ωB97M-V//r2SCAN+rVV10 run on AlN(10-10), with one NH2 on each top Al and one H on each top N, reaction N-H* + N-AlMe2* → (N)2AlMe* + CH4 (later ligand exchange; following N-H* + AlMe3 → N-AlMe2* + CH4; the grafted Al is bonded to one N and one NH2 of the surface), 0.93 nm² cell (remark: r2SCAN+rVV10 missed its lab check on barriers; a higher saddle may lie on the way; a lower path may exist) finished: ΔE‡ = 1.71 eV, activation energy of the reverse reaction starting from the adsorbed products = 1.13 eV
rev-vdW-DF2//r2SCAN+rVV10 run on TiN (100), bare, reaction Ru(tmm)(CO)3 → Ru(tmm)(CO)2* + CO* (Ru(tmm)(CO)3 = tricarbonyl(trimethylenemethane)ruthenium) at a full inhibitor layer of benzenethiol (bound by PhSH → C6H5S* + ½ H2; 2.8 per nm²), less one molecule per cell,, 1.78 nm² periodic slab model (remark: not checked against measurements; a spectator ligand has slipped on or left its metal; an unconfirmed saddle; its electronic state is in doubt) finished: activation barrier from the adsorbed state = 1.45 eV
RPBE//r2SCAN+rVV10 run on Cu (111), bare, reaction C4H4N* + H2 → pyrrole + H* at a full inhibitor layer of pyrrole (bound by pyrrole → C4H4N* + ½ H2; 4.0 per nm²), 1.48 nm² periodic slab model (remark: r2SCAN+rVV10 missed its lab check on layers' densities and losses) finished: activation barrier from the adsorbed state = 1.12 eV, transition-state level, with the zero of energy at the separated reactants = 1.14 eV, adsorbed-product state energy with respect to the isolated reactants = -0.61 eV, ΔE, separated reactants → separated products = -1.33 eV, ΔEr for non-interacting reactants going to non-interacting products, with the surface annealed = -1.34 eV, desorption energy of the gaseous by-product = -0.72 eV
HSE06-D3(BJ)//r2SCAN+rVV10 run on Si0.5Ge0.5(100)-(2×1), with one Cl on each dimer atom, etch step (*Ge)2GeCl2 + Cl2(g) → (*Ge)GeCl3 + *GeCl (Cl2 breaking the Ge-Ge back bond; once the site has reacted with 1 Cl2), at a site where one Ge atom starts bonded to Cl at 2.14, Cl at 2.25, Ge at 2.43, Ge at 2.53 Å, 1.22 nm² cell (remark: r2SCAN+rVV10 missed its lab check on barriers; a lower path may exist; includes the strain of a crowded layer; one random arrangement of the alloy) finished: activation energy from the adsorbed state = 0.52 eV, relative energy of the transition state, with the separated reactants as zero = 0.32 eV, barrier height for the reverse reaction = 2.60 eV, overall barrier (largest rise from any state to a later one) = 0.52 eV
r2SCAN+rVV10 run on H-covered Ge(111), reaction Si3H8(g) + H* → SiH3* + Si2H6(g) (exchange with a surface group; the two bonds swap partners) at a surface Ge atom, 1.25 nm² simulation cell (remark: not checked against measurements) finished: activation energy from the adsorbed state = 2.08 eV, ΔE‡ measured from the infinitely separated reactants = 1.79 eV, activation energy of the reverse reaction starting from the adsorbed products = 2.35 eV, ΔE‡_overall, largest rise from any state to a subsequent one, desorption step included = 2.08 eV
r2SCAN+rVV10 run on amorphous SiO2 with 4.1 OH per nm², reaction O-H* + SiH(NMe2)3 → O-Si(NMe2)3* + H2 (first ligand exchange), 1.45 nm² cell (remark: this method missed its lab check on barriers; one patch of a glass that a learned potential made) finished: activation energy from the adsorbed state = 1.75 eV, energy of the activated complex with the isolated reactants taken as zero = 0.46 eV, Ea,rev (from adsorbed products) = 2.20 eV
HSE06-D3(BJ)//r2SCAN+rVV10 run on clean Si(001)-2×1, reaction GeH4(g) → GeH3* + H* (dissociative adsorption; GeH3 goes to the Ga atom and H to the Si atom) at the two atoms of one dimer (bare Si and bare Ga), 2.36 nm² cell (remark: r2SCAN+rVV10 missed its lab check on barriers) finished: activation energy from the adsorbed state = 0.66 eV, ΔE‡ measured from the infinitely separated reactants = 0.15 eV, reverse activation barrier Ea(rev) = 1.83 eV, overall energy barrier (largest rise from any state to a later one) = 0.66 eV
ωB97M-V//r2SCAN+rVV10 run on hydroxylated bixbyite In2O3(111) with 3.4 bridging OH/nm², reaction O-H* + O-GaMe2* → (O)2GaMe* + CH4 (later ligand exchange; following O-H* + GaMe3 → O-GaMe2* + CH4; the grafted Ga is bonded to one O and one OH of the surface), 1.78 nm² simulation cell (remark: r2SCAN+rVV10 missed its lab check on barriers; a lower path may exist; may be largely strain) finished: ΔE‡ = 1.75 eV, activation energy of the reverse reaction starting from the adsorbed products = 0.73 eV
optB88-vdW//r2SCAN+rVV10 run on H-terminated Si(100)-(2×1), one H per surface dimer atom, reaction Si3H8 → SiH(SiH3)2* + H* (opening one of the surface's Si-Si bonds), 1.18 nm² periodic slab model (remark: r2SCAN+rVV10 missed its lab check on barriers) finished: activation barrier from the adsorbed state = 2.18 eV, transition-state level, with the zero of energy at the separated reactants = 1.59 eV
HSE06-D3(BJ)//r2SCAN+rVV10 run on clean (2×2)-reconstructed GaAs(111)B surface, reaction Ga(CH3)3(g) → Ga(CH3)2* + CH3* (dissociative adsorption) at two atoms of one trimer (bare As and bare As), 1.66 nm² simulation cell (remark: r2SCAN+rVV10 missed its lab check on barriers) finished: activation energy from the adsorbed state = 1.49 eV, ΔE‡ measured from the infinitely separated reactants = 0.78 eV, overall energy barrier (largest rise from any state to a later one) = 1.49 eV
rev-vdW-DF2//r2SCAN+rVV10 run on Mo (110), bare, reaction imidazole → N2C3H3* + H* (by N-H scission), 1.12 nm² periodic slab model (remark: r2SCAN+rVV10 missed its lab check on barriers) finished: activation barrier from the adsorbed state = 0.89 eV, transition-state level, with the zero of energy at the separated reactants = -1.40 eV
HSE06-D3(BJ)//r2SCAN+rVV10 run on amorphous Si3N4 surface bearing 4.3 fluorine atoms and 4.3 NH groups per square nanometer, etch step (*N)SiF3 + H2O(g) → *NH + SiF3(OH)(g) (H2O breaking the last Si-N back bond; once the site has reacted with 2 HF), Si site, reactant r(Si-F) = 1.57, 1.57, 1.58 Å and r(Si-N) = 1.68 Å, rupture of the 1.68 Å bond, A_cell = 1.16 nm² (remark: r2SCAN+rVV10 missed its lab check on barriers; a higher saddle may lie on the way; its edge-sharing tetrahedra may be unusually reactive; one patch of a glass that a learned potential made; one site of one small amorphous model; the reference surface relaxed to a lower form; the surface is metastable, as it has a lower form) finished: activation energy from the adsorbed state = 1.40 eV, transition-state energy minus the sum of the isolated reactant energies = 0.74 eV, reverse barrier height measured from the adsorbed product state = 1.13 eV
r2SCAN+rVV10 run on Cu2O(100) with 5.6 bridging OH per nm² (a model of copper's native oxide), reaction Ru(chd)(CO)3 → Ru(chd)(CO)2* + CO (Ru(chd)(CO)3 = tricarbonyl(1,3-cyclohexadiene)ruthenium), 1.43 nm² cell (remark: this method missed its lab check on barriers) finished: activation barrier from the adsorbed state = 1.04 eV, transition-state level, with the zero of energy at the separated reactants = 0.26 eV
rev-vdW-DF2//r2SCAN+rVV10 run on hydroxylated monoclinic ZrO2(001), with 7.5 bridging OH per nm², etch step *Zr + *OH + HF(g) → *Zr-F + H2O(g) (HF turning OH into H2O), 1.07 nm² cell (remark: not checked against measurements) finished: activation energy from the adsorbed state = 0.05 eV, relative energy of the transition state, with the separated reactants as zero = -0.44 eV, Ea,rev (from the adsorbed products) = 0.34 eV
RPBE//r2SCAN+rVV10 run on bare monoclinic WO3(001), etch step NF3(g) → 2 F (each on 1 W) + NF (on 1 O) (NF3 breaking its N-F bond), 1.08 nm² cell (remark: not checked against measurements) finished: activation energy from the adsorbed state = 0.81 eV, relative energy of the transition state, with the separated reactants as zero = 1.14 eV, barrier height for the reverse reaction = 1.94 eV, overall barrier (largest rise from any state to a later one) = 1.14 eV
rev-vdW-DF2//r2SCAN+rVV10 run on Si(001)-(2×1), bare except at the reaction site, reaction Cl* + H* → HCl(g) (recombinative desorption) at the two atoms of one dimer (Si-Cl and Sn-H), 2.36 nm² simulation cell (remark: r2SCAN+rVV10 missed its lab check on barriers) finished: ΔE‡ = 1.61 eV, activation energy of the reverse reaction starting from the adsorbed products = 0.14 eV, ΔE‡_overall, largest rise from any state to a subsequent one, desorption step included = 1.79 eV